According to hybrid DFT (HSE06), N_O defect near the interface between amorphous Al2O3 and the amorphous In3GaZn2O8 beneath it (6.9 Å deep in a-In3GaZn2O8, measured from interface 1) (remark: one site in one model; the glass itself may hold the carrier; includes a wider rearrangement of the stack; this method missed its lab check) has a transition level above valence band of amorphous In3GaZn2O8 (+5/+3) of 1.61 eV and a transition level above valence band of amorphous In3GaZn2O8 (+3/-1) of 1.74 eV.
At the TASK level, Zn on Hf's site near the interface of amorphous HfO2 on amorphous In3GaZn2O8 (1.7 Å into the amorphous HfO2 from interface 2, at a site bonded to 6 O) (remark: one site in one model; a metastable level in HSE06; involves a charge at which the stack's own anions bond to each other; not converged with the cell's size; the same calculation in HSE06 missed its lab check) shows a transition level above valence band of amorphous In3GaZn2O8 (+2/+1) of 0.50 eV.